First-principles data

Mg2Zn3S3Te2 (R3m), neutral S vacancy (site 1 of 3), 30-atom cell / HSE06 / calculated width of the largest electronic gap close to EF: 1.355 eV / calculated energy gap between occupied and unoccupied states: 1.355 eV
Mn2Ge (No. 194), Ni on the Ge site (Ni(Ge)), 1 of 12 replaced / PBEsol / energy of substitution: 0.80 eV